First-principles data

compound	space group	theory	result
FePaGe₂O₈	No. 119	r2SCAN+U	mean field temperature 59 K; Curie Weiss temperature -54 K; magnon bandwidth 6.3 meV; fastest magnon speed 4.4 km/s; slowest magnon speed 0.40 km/s
Ca₂RhO₃	No. 71	r2SCAN	mean field temperature 794 K; Curie Weiss temperature 794 K; magnon bandwidth 1150 meV